formula, symmetry, case, theory, remark, result
substitutional Cl on an Mo site at the coincidence interface between tetragonal MoSi2(110) and Ru(0001), -, "solute coverage 1 atom per 1.24 nm², 7:19 coincidence cell, 4.2° rotation, Ru strained 1.6% and 1.3%", r2SCAN, "not checked against measurements; an idealized interface, with no sites tried inside the Ru; the conductor would break within itself first", "EFS^seg, bulk MoSi2 substitutional site to MoSi2 fracture surface (negative if bound) -6.71 eV"
NH2* on dmbd-precovered Ru(10-15) (1.2 dmbd/nm²), -, "1.69 nm² cell, dmbd: 2,3-dimethylbutadiene", r²SCAN+rVV10//rev-vdW-DF2, the same calculation in rev-vdW-DF2 missed its lab check on clean surfaces, reaction energy of formation from gaseous NH3 and gaseous H2 -1.35 eV
MoN, Pnma, "vacancy-mediated Zr diffusion, substituting for Mo, with an Mo vacancy partner, cell setting b < c < a, rich conditions bounded by the elemental phases or by spontaneous vacancy formation, other compounds neglected", RPBE on r²SCAN geometries, "the same calculation in r2SCAN missed its lab check; the perfect host can distort, which makes this less sure; a structure wasn't relaxed in its final electronic state; diffusion in real samples may be far faster", "activation energy of diffusion with equilibrium vacancies, Mo-rich 3.10 eV; activation energy of diffusion with equilibrium vacancies, N-rich 2.66 eV"
"a-InGaZnO4 (low density, 4.75 g/cc)", -, "O atom (neighbours Ga at 1.89 Å (which has 4 O), Ga at 1.91 Å (4 O), Zn at 1.95 Å (4 O); 2.12 Å from the defect) at an O vacancy (charge +2; the missing O was bonded to 2 In and 1 Ga; nearest metals Ga at 2.0 Å, In at 2.4 Å, Zn at 2.8 Å, Ga at 2.8 Å and In at 2.8 Å)", r²SCAN with half a core hole, such values missed their lab check; a learned potential made the glass; includes a lasting rearrangement of the glass, O K-edge XAS onset shift vs. the same atom in the defect-free structure 0.07 eV; defect-induced shift of the same atom's O K-edge absorption centroid -0.10 eV